Simulation summary

Crystal  Space group  Case  Method  Remark  Result
LaCuOSe (lanthanum copper oxyselenide)  P4/nmm, #129  (100) surface plane, LaCuOSe-terminated, with LaCuOSe beneath, from the bulk band edges  DFT-HSE06  -  E$_{vac}$ − E$_{CBM}$ 1.49 eV
YNb$_x$Ta$_{1-x}$O$_4$ (x = 0.1)  C2/c, #15  random mixed crystal  DFT-r2SCAN  -  E$_{form}$ -3.55 eV per atom
PtS2  P-3m1  -  r2SCAN+rVV10  -  electron affinity E$_{EA}$ of the free-standing monolayer 4.63 eV; layer thickness between outermost atomic planes 2.49 angstrom; relaxation strain of the exfoliated layer -0.8 %; bulk interlayer spacing 5.13 angstrom; d$_{min}$ (interlayer, atom to atom) 3.37 angstrom
cubic distrontium silicide  Fm$\bar{3}$m, #225  (110) surface plane, Sr$_2$Si-terminated, with Sr$_2$Si beneath  DFT-r2SCAN  -  occupied surface-state level above the bulk VBM 0.18 eV; half the trace of the surface stress tensor (tensile positive) 0.4 N/m
As$_3$SbSe$_6$  P2$_1$/m, #11  (001) surface plane, Se-terminated, with AsSe beneath, from the bulk band edges  r2SCAN+rVV10  -  E$_{vac}$ − E$_{CBM}$ 4.38 eV
strontium zinc nitride (Sr$_2$ZnN$_2$)  I4/mmm, #139  vacancy on the nitrogen sublattice  DD-RSH-CAM  further charges may be stable  transition level ε(+/0) measured from the VBM 1.97 eV; transition level ε(+/0) measured down from the CBM 0.02 eV
2H-molybdenum disulfide  P6$_3$/mmc, #194  aluminum substituting for molybdenum  DFT-HSE06  further charges may be stable  E$_{ZPL}$ (electron capture, initial charge 0) 1.06 eV; reorganization energy for electron capture by the q = 0 defect 0.02 eV; E$_{em}$ (radiative e⁻ capture, initial charge 0) 1.04 eV; PL band width W(300 K) for electron capture by the 0 state 0.08 eV
Mg(OH)F (magnesium hydroxyfluoride)  Pnma, #62  (100) surface plane, O-terminated, with H beneath, from the bulk band edges  DFT-r2SCAN  -  ionisation energy 6.59 eV
AsCdGeP  I2$_1$2$_1$2$_1$, #24  (011) surface plane, terminated by a half-occupied layer of As, with Cd beneath, from the bulk band edges  DFT-r2SCAN  -  ionisation energy 4.62 eV
Hf3GeO8  P-43m  Nb on Hf's site  r2SCAN with HSE06 band edges  -  transition level ε(+/0) measured from the VBM 3.27 eV; transition level ε(+/0) measured down from the CBM 2.84 eV; transition level ε(0/-) measured from the VBM 4.91 eV; transition level ε(0/-) measured down from the CBM 1.19 eV
yttrium scandium indium selenide (YSc$_2$In$_3$Se$_6$)  C2/m, #12  antisite scandium on the yttrium sublattice, in the growth that favours it most  r2SCAN+rVV10 with HSE06 band edges  -  formation energy at the VBM for charge state 0 0.00 eV
SrS$_3$ (strontium trisulfide)  P$\bar{4}$2$_1$m, #113  arsenic substituting for sulfur, site 2c at 0 0.5 0.19  r2SCAN with HSE06 band edges  further charges may be stable  number of unpaired electrons in the 0 charge state 1; number of unpaired electrons in the -1 charge state 0.00
CaCoN  P42/mmc  (001) surface, ending in half a plane of Ca over CoN, from the bulk band edges  DFT-r2SCAN  The ionisation energy lies outside the usual range, so it may be wrong  ionisation energy 1.27 eV
intermetallic Y$_3$Zn$_4$Ga$_4$  Immm, #71  (001) surface plane, Ga-terminated, with 2 Zn beneath  DFT-r2SCAN  -  half the trace of the surface stress tensor (tensile positive) 1.2 N/m
NiCu2Zn5  I4/mmm  (114) surface, ending in NiCu2Zn5 over NiCu2Zn5  DFT-r2SCAN  -  surface formation energy 1.18 J/m^2
wurtzite AlN  P63mc  O on N's site next to Y on Al's site  DFT-r2SCAN  -  E(d = 3.08 Å) − E(nearest pair) for q = +1 (lowest found) 0.79 eV; E(d = 3.64 Å) − E(nearest pair) for q = +1 (lowest found) 0.60 eV; E(d = 4.37 Å) − E(nearest pair) for q = +1 (lowest found) 0.53 eV